Computed values

| compound | symmetry | functional | bulk modulus B [GPa] |
|---|---|---|---|
| RbAuTe | Pmma, #51 | r2SCAN+rVV10 | 19 |
| CdBeO2 | I-42d, #122 | r2SCAN meta-GGA | 154 |
| Bi2MnSnO6 | R3, #146 | r2SCAN+U | 89 |
| Sr2Pd3As3 | Immm | r2SCAN meta-GGA | 84 |
| TbAgPb | P63mc, #186 | r2SCAN meta-GGA | 72 |
| Pd3Pt5 | P4/mmm, #123 | r2SCAN meta-GGA | 232 |
| La4AgCu6S10 | P-1 | r2SCAN meta-GGA | 75 |
| Ir2Al8Ge | C2/m | r2SCAN meta-GGA | 135 |
| SrLaCu4 | Pmmm, #47 | r2SCAN meta-GGA | 60 |
| Ti2Co5GaB2 | P4/mbm, #127 | r2SCAN meta-GGA | 228 |
| SrPd3Sn2 | P6/mmm, #191 | r2SCAN meta-GGA | 94 |
| layered LiNbO2 | - | r2SCAN meta-GGA | 167 |
| quadruple perovskite TmCu3Fe4O12 | - | r2SCAN+U | 213 |
| CrB-type SrSi | Cmcm | r2SCAN meta-GGA | 47 |
| LaMgRh2 | P4/mmm, #123 | r2SCAN meta-GGA | 104 |
| Mg4Cu | I4/m | r2SCAN meta-GGA | 48 |